Calculated properties

formula  case  functional  remark  lowest-energy charge state over the entire Si0.5Ge0.5 bandgap [e]
Si_2Ge≡Ge• dangling bond with added F, near the SiO2/relaxed Si0.5Ge0.5(001) interface  Si0.5Ge0.5 side of interface 1, d = 0.9 Å  HSE06  one site in one model; shallow levels aren't counted; a lower structure may be missing  0.00